Computed values

| formula | case | functional | remark | result |
|---|---|---|---|---|
| low-density amorphous structure of InGaZnO$_4$ at 5.53 grams per cubic centimetre | H that isn't a hydroxyl's at an O vacancy holding one H (charge 0; with one electron trapped on metals) | r2SCAN | not checked against measurements; a learned potential made the glass; such forms are almost never the stable ones; most sites may ionize in a larger cell; some sites aren't minima in HSE06 | ¹H Fermi-contact hyperfine coupling, mean of the 6 sites with 1 bonded In and 1 bonded Zn 105 MHz; A$_{iso}$, ¹H (mean, 3 sites bonded to 2 Zn) 131 MHz |
| amorphous In-Zn-O with In:Zn = 1:5 | H atom (neighbours Zn at 1.67 Å (which has 3 O), In at 2.22 Å (4 O); nearest O at 2.82 and 2.96 Å) at an O vacancy holding one H (charge 0; as H on metal; the missing O was bonded to 2 In and 1 Zn; nearest metals Zn at 2.0 Å, In at 2.1 Å, In at 2.6 Å, Zn at 2.8 Å and Zn at 3.0 Å) | LAK on r²SCAN geometries | not checked against measurements; a learned potential made the glass; it may ionize in a larger cell; this form is never the stable one in HSE06 | ¹H isotropic hyperfine coupling constant 121 MHz; ¹H HFCC (smallest-magnitude principal component) 116 MHz; ¹H hyperfine coupling tensor principal component (intermediate in magnitude) 118 MHz; ¹H A-tensor principal value (largest by absolute value) 130 MHz |